Calculated properties

According to RPBE//r2SCAN+rVV10, the reaction SiH3(NiPr2) → C6H16NSi* + H* (by C-H scission; SiH3(NiPr2) = (diisopropylamino)silane) on bare (110) face of molybdenum (cell footprint 1.12 nm²) (remark: not checked against measurements) has a reaction energy (from the separated reactants to the adsorbed products) of -0.81 eV.

According to rev-vdW-DF2//r2SCAN+rVV10, the etch step *CuCl + *Cl → CuCl2(g) (the Cu is an adatom, and takes Cl from the terrace) on Cu(100) with 3.9 Cl/nm² on the terrace (simulation cell with a 1.01 nm² cross-section parallel to the surface) (remark: not checked against measurements) has a reaction energy (to the adsorbed products, before desorption) of -0.13 eV.

At the rev-vdW-DF2 level, the reaction C2H2* → CHC* + H* on Al/Ir-terminated IrAl(110) (remark: not checked against measurements) shows a reaction energy (each species adsorbed separately) of 0.52 eV.

At the rev-vdW-DF2//r2SCAN+rVV10 level, the reaction SiHCl3 → SiHCl2* + Cl* (opening one of the surface's Si-O bonds) on dried amorphous SiO2 surface exposing strained Si sites (free OH density 1.4 nm⁻²) (cell footprint 1.45 nm²) (remark: not checked against measurements; one patch of a glass that a learned potential made; the slab has a lower form) shows a reaction energy (from the separated reactants to the adsorbed products, with the surface annealed) of -1.28 eV.

At the r2SCAN+rVV10//rev-vdW-DF2 level, the reaction RhF6* + Si* → RhF5* + SiF* on Rh(111) (remark: this method puts whole depositions too far uphill; the energy of spin polarization is rev-vdW-DF2's; the slab's lower magnetic state isn't used) shows a reaction energy (each species adsorbed separately) of -3.36 eV.

According to RPBE//r2SCAN+rVV10, the reaction BCl3(g) → BCl2* + Cl* (dissociative adsorption) at the two atoms of one dimer (bare Si and bare Si) on 2×1-reconstructed Si(001), otherwise H-terminated (cell cross-section 2.36 nm² parallel to the surface) (remark: not checked against measurements) has a reaction energy (from the separated reactants to the product) of -1.64 eV.

At the rev-vdW-DF2 level, bond cleavage in CH3CC* yielding CH2CC* and H* on the Mo/N-terminated (001) facet of β-phase Mo2N (remark: not checked against measurements; the program warned about an electronic state) shows a reaction energy (each species adsorbed separately) of -0.43 eV.

At the rev-vdW-DF2 level, the reaction CH2ICHO* → CH2ICH* + O* on Ru(0001) (remark: not checked against measurements) shows a reaction energy (each species adsorbed separately) of -0.97 eV.

At the HSE06-D3(BJ)//r2SCAN+rVV10 level, the reaction [C2H3O2]* + HfCl4 → Cl* + [C2H3O2]HfCl3* at a full inhibitor layer of acetic acid (bound by AcOH + OH* → C2H3O2* + H2O; 6.7 per nm²), less one molecule per cell, on a-HfO2 (6.7 OH/nm²) (cell footprint 1.19 nm²) (remark: not checked against measurements; in the adsorbed product the ligand only bridges to the surface; one patch of a glass that a learned potential made) shows a reaction energy (from the separated reactants to the adsorbed products) of -1.51 eV.

At the rev-vdW-DF2//r2SCAN+rVV10 level, the reaction [C2H3O2]* + MoO2Br2 → Br* + [C2H3O2]MoO2Br at a full inhibitor layer of acetic acid (bound by AcOH + NH2* → C2H3O2* + NH3; 4.3 per nm²) on amorphous Si3N4 with 4.3 NH2 and 4.3 NH per 100 Å² of surface (cell footprint 1.16 nm²) (remark: not checked against measurements; its edge-sharing tetrahedra may be unusually reactive; one patch of a glass that a learned potential made; the slab has a lower form) shows a reaction energy (from the separated reactants to the adsorbed products) of 0.17 eV.

According to rev-vdW-DF2, the reaction WH2(cyclo[CCHCHCHCH])(Cp)* → WH2(Cp)* + cyclo[CCHCHCHCH]* on W(110) (remark: this method puts whole depositions too far uphill) has a reaction energy (each species adsorbed separately) of 0.23 eV.

According to optB88-vdW//rev-vdW-DF2, the elementary step Ta(CH3O)2(ads) + H(ads) → Ta(CH3O)(ads) + CH3OH(ads) on the Si-terminated (10-12) surface of TaSi2 (remark: this method puts whole depositions too far uphill) has a reaction energy (each species adsorbed separately) of 1.03 eV.